At the HSE06 level, C on O's site next to Y on Zr's site in monoclinic ZrO2 (space group P21/c) (in its lowest form at each charge) (remark: the supercell may bias an open shell's anisotropy; not checked against measurements) shows a lowest principal value of the elastic dipole (positive if it expands the crystal) (charge 0) of 5.3 eV, a middle principal value of the elastic dipole (positive if it expands the crystal) (charge 0) of 11.7 eV and a highest principal value of the elastic dipole (positive if it expands the crystal) (charge 0) of 19.4 eV.
At the HSE06 level, nickel substituting for tin in rutile tin(IV) oxide (space group P4$_{2}$/mnm) (charge-state-specific ground-state geometry) (remark: the spin is unsure; the supercell may bias an open shell's anisotropy; not checked against measurements) shows a lowest principal value of the elastic dipole (positive if it expands the crystal) (charge -1, Fermi level at the valence band top) of -7.2 eV, a middle principal value of the elastic dipole (positive if it expands the crystal) (charge -1, Fermi level at the valence band top) of -5.8 eV and a highest principal value of the elastic dipole (positive if it expands the crystal) (charge -1, Fermi level at the valence band top) of -5.0 eV.
According to HSE06, Hf on Y's site next to Si on Y's site in cubic Y2O3 (space group Ia-3) (in its lowest form at each charge) (remark: not checked against measurements) has a lowest principal value of the elastic dipole (positive if it expands the crystal) (charge 0) of -17.1 eV, a middle principal value of the elastic dipole (positive if it expands the crystal) (charge 0) of -11.1 eV and a highest principal value of the elastic dipole (positive if it expands the crystal) (charge 0) of 1.4 eV.
According to HSE06, magnesium substituting for scandium complexed with zirconium substituting for scandium in cubic scandium sesquioxide (space group Ia$\bar{3}$) (charge-state-specific ground-state geometry) (remark: not checked against measurements) has a lowest principal value of the elastic dipole (positive if it expands the crystal) (charge 0) of -0.5 eV, a middle principal value of the elastic dipole (positive if it expands the crystal) (charge 0) of -0.2 eV and a highest principal value of the elastic dipole (positive if it expands the crystal) (charge 0) of 0.8 eV.
At the r²SCAN level, P on Si's site next to Si on Hf's site in HfSiO4 (space group I41/amd) (in its lowest form at each charge) (remark: not checked against measurements) shows a lowest principal value of the elastic dipole (positive if it expands the crystal) (charge -1, Fermi level at the valence band top) of 6.1 eV, a middle principal value of the elastic dipole (positive if it expands the crystal) (charge -1, Fermi level at the valence band top) of 12.1 eV and a highest principal value of the elastic dipole (positive if it expands the crystal) (charge -1, Fermi level at the valence band top) of 14.1 eV.
At the DD-r²SCAN level, strontium substituting for lanthanum in rhombohedral perovskite lanthanum aluminium oxide (charge-state-specific ground-state geometry) (remark: rough, as the host's stress is far from linear; the supercell may bias an open shell's anisotropy; not checked against measurements) shows a lowest principal value of the elastic dipole (positive if it expands the crystal) (charge 0) of -2.8 eV, a middle principal value of the elastic dipole (positive if it expands the crystal) (charge 0) of 1.2 eV and a highest principal value of the elastic dipole (positive if it expands the crystal) (charge 0) of 4.4 eV.
At the HSE06 level, cadmium substituting for germanium in tetragonal germanium(IV) oxide (charge-state-specific ground-state geometry) (remark: the supercell may bias an open shell's anisotropy; not checked against measurements) shows a lowest principal value of the elastic dipole (positive if it expands the crystal) (charge 0) of 12.0 eV, a middle principal value of the elastic dipole (positive if it expands the crystal) (charge 0) of 16.0 eV and a highest principal value of the elastic dipole (positive if it expands the crystal) (charge 0) of 22.5 eV.
At the DD-r²SCAN level, tin substituting for hafnium complexed with tin substituting for hafnium in monoclinic hafnium(IV) oxide (charge-state-specific ground-state geometry) (remark: not checked against measurements) shows a lowest principal value of the elastic dipole (positive if it expands the crystal) (charge 0) of -4.1 eV, a middle principal value of the elastic dipole (positive if it expands the crystal) (charge 0) of -1.9 eV and a highest principal value of the elastic dipole (positive if it expands the crystal) (charge 0) of 4.1 eV.
According to PBEsol, an interstitial phosphorus atom in red copper oxide (Cu$_{2}$O) (space group Pn$\bar{3}$m) (at the lowest point of the migration energy curve) (remark: a rival form or path lies close; not checked against measurements) has a lowest principal value of the elastic dipole (positive if it expands the crystal) (charge +1, Fermi level at the valence band top) of 8.6 eV, a middle principal value of the elastic dipole (positive if it expands the crystal) (charge +1, Fermi level at the valence band top) of 9.0 eV and a highest principal value of the elastic dipole (positive if it expands the crystal) (charge +1, Fermi level at the valence band top) of 9.3 eV.
According to HSE06, sodium substituting for zinc complexed with sulfur substituting for oxygen in wurtzite zinc monoxide (charge-state-specific ground-state geometry) (remark: not checked against measurements) has a lowest principal value of the elastic dipole (positive if it expands the crystal) (charge +1, Fermi level at the valence band top) of 11.3 eV, a middle principal value of the elastic dipole (positive if it expands the crystal) (charge +1, Fermi level at the valence band top) of 18.5 eV and a highest principal value of the elastic dipole (positive if it expands the crystal) (charge +1, Fermi level at the valence band top) of 21.3 eV.
According to HSE06, sulfur substituting for nitrogen complexed with the nitrogen vacancy in wurtzite gallium mononitride (charge-state-specific ground-state geometry) (remark: not checked against measurements) has a lowest principal value of the elastic dipole (positive if it expands the crystal) (charge +1, Fermi level at the valence band top) of 9.5 eV, a middle principal value of the elastic dipole (positive if it expands the crystal) (charge +1, Fermi level at the valence band top) of 12.2 eV and a highest principal value of the elastic dipole (positive if it expands the crystal) (charge +1, Fermi level at the valence band top) of 19.9 eV.
At the DD-r²SCAN level, gold on a lattice site complexed with an interstitial chromium atom in diamond cubic elemental silicon (space group Fd$\bar{3}$m) (charge-state-specific ground-state geometry) shows a lowest principal value of the elastic dipole (positive if it expands the crystal) (charge -1, Fermi level at the valence band top) of 1.7 eV, a middle principal value of the elastic dipole (positive if it expands the crystal) (charge -1, Fermi level at the valence band top) of 7.0 eV and a highest principal value of the elastic dipole (positive if it expands the crystal) (charge -1, Fermi level at the valence band top) of 9.5 eV.
At the HSE06 level, gallium substituting for magnesium complexed with scandium substituting for magnesium in periclase (magnesium monoxide) (charge-state-specific ground-state geometry) (remark: not checked against measurements) shows a lowest principal value of the elastic dipole (positive if it expands the crystal) (charge 0) of 11.3 eV, a middle principal value of the elastic dipole (positive if it expands the crystal) (charge 0) of 15.9 eV and a highest principal value of the elastic dipole (positive if it expands the crystal) (charge 0) of 19.9 eV.
According to PBEsol, an interstitial carbon atom in cubic boron monoarsenide (at the lowest point of the migration energy curve) (remark: not checked against measurements) has a lowest principal value of the elastic dipole (positive if it expands the crystal) (charge -2, Fermi level at the valence band top) of -2.9 eV, a middle principal value of the elastic dipole (positive if it expands the crystal) (charge -2, Fermi level at the valence band top) of 4.4 eV and a highest principal value of the elastic dipole (positive if it expands the crystal) (charge -2, Fermi level at the valence band top) of 26.1 eV.
At the r²SCAN level, C on P's site next to interstitial H in zinc-blende InP (space group F-43m) (in its lowest form at each charge) shows a lowest principal value of the elastic dipole (positive if it expands the crystal) (charge 0) of -4.7 eV, a middle principal value of the elastic dipole (positive if it expands the crystal) (charge 0) of -4.7 eV and a highest principal value of the elastic dipole (positive if it expands the crystal) (charge 0) of -0.2 eV.
According to HSE06, B on Si's site next to Ga on Si's site in α-quartz SiO2 (space group P3221) (in its lowest form at each charge) (remark: the pair may not be bound; not checked against measurements) has a lowest principal value of the elastic dipole (positive if it expands the crystal) (charge -2, Fermi level at the valence band top) of -3.9 eV, a middle principal value of the elastic dipole (positive if it expands the crystal) (charge -2, Fermi level at the valence band top) of -2.6 eV and a highest principal value of the elastic dipole (positive if it expands the crystal) (charge -2, Fermi level at the valence band top) of 2.4 eV.
At the DD-r²SCAN level, carbon substituting for oxygen complexed with lanthanum substituting for zirconium in ordered Hf$_{0.5}$Zr$_{0.5}$O$_{2}$ (space group Pc) (alloy with ordered site occupancies, energetically preferred defect structure taken separately for each charge) (remark: not checked against measurements) shows a lowest principal value of the elastic dipole (positive if it expands the crystal) (charge +1, Fermi level at the valence band top) of 11.1 eV, a middle principal value of the elastic dipole (positive if it expands the crystal) (charge +1, Fermi level at the valence band top) of 18.3 eV and a highest principal value of the elastic dipole (positive if it expands the crystal) (charge +1, Fermi level at the valence band top) of 36.7 eV.
At the r²SCAN level, gallium substituting for indium complexed with the oxygen vacancy in bixbyite diindium trioxide (space group Ia$\bar{3}$) (charge-state-specific ground-state geometry) (remark: not checked against measurements) shows a lowest principal value of the elastic dipole (positive if it expands the crystal) (charge +2, Fermi level at the valence band top) of -7.3 eV, a middle principal value of the elastic dipole (positive if it expands the crystal) (charge +2, Fermi level at the valence band top) of -4.5 eV and a highest principal value of the elastic dipole (positive if it expands the crystal) (charge +2, Fermi level at the valence band top) of -3.3 eV.
According to DD-r²SCAN, zinc substituting for aluminum complexed with the aluminum vacancy in wurtzite aluminium nitride (charge-state-specific ground-state geometry) (remark: the spin is unsure; not checked against measurements) has a lowest principal value of the elastic dipole (positive if it expands the crystal) (charge -1, Fermi level at the valence band top) of 5.1 eV, a middle principal value of the elastic dipole (positive if it expands the crystal) (charge -1, Fermi level at the valence band top) of 14.7 eV and a highest principal value of the elastic dipole (positive if it expands the crystal) (charge -1, Fermi level at the valence band top) of 15.3 eV.
At the DD-r²SCAN level, Si on C's site next to Ti on Si's site in 4H-SiC (space group P63mc) (in its lowest form at each charge) (remark: not checked against measurements) shows a lowest principal value of the elastic dipole (positive if it expands the crystal) (charge +1, Fermi level at the valence band top) of 5.3 eV, a middle principal value of the elastic dipole (positive if it expands the crystal) (charge +1, Fermi level at the valence band top) of 37.2 eV and a highest principal value of the elastic dipole (positive if it expands the crystal) (charge +1, Fermi level at the valence band top) of 37.2 eV.
According to HSE06, Ga on As's site next to interstitial Li in zinc-blende GaAs (space group F-43m) (in its lowest form at each charge) (remark: the spin is unsure) has a lowest principal value of the elastic dipole (positive if it expands the crystal) (charge +1, Fermi level at the valence band top) of 1.6 eV, a middle principal value of the elastic dipole (positive if it expands the crystal) (charge +1, Fermi level at the valence band top) of 9.4 eV and a highest principal value of the elastic dipole (positive if it expands the crystal) (charge +1, Fermi level at the valence band top) of 10.9 eV.
According to HSE06, calcium substituting for aluminum complexed with the aluminum vacancy in sapphire (aluminum(III) oxide) (charge-state-specific ground-state geometry) (remark: not checked against measurements) has a lowest principal value of the elastic dipole (positive if it expands the crystal) (charge -2, Fermi level at the valence band top) of 19.3 eV, a middle principal value of the elastic dipole (positive if it expands the crystal) (charge -2, Fermi level at the valence band top) of 24.8 eV and a highest principal value of the elastic dipole (positive if it expands the crystal) (charge -2, Fermi level at the valence band top) of 37.3 eV.
At the HSE06 level, beryllium substituting for aluminum complexed with the arsenic vacancy in B3 aluminium arsenide (charge-state-specific ground-state geometry) (remark: not checked against measurements) shows a lowest principal value of the elastic dipole (positive if it expands the crystal) (charge 0) of -13.9 eV, a middle principal value of the elastic dipole (positive if it expands the crystal) (charge 0) of -13.9 eV and a highest principal value of the elastic dipole (positive if it expands the crystal) (charge 0) of -3.7 eV.
At the HSE06 level, Y on B's site next to a vacancy of B in BN (space group F-43m) (in the lowest form on its migration path) (remark: not checked against measurements) shows a lowest principal value of the elastic dipole (positive if it expands the crystal) (charge -3, Fermi level at the valence band top) of 25.1 eV, a middle principal value of the elastic dipole (positive if it expands the crystal) (charge -3, Fermi level at the valence band top) of 57.9 eV and a highest principal value of the elastic dipole (positive if it expands the crystal) (charge -3, Fermi level at the valence band top) of 69.6 eV.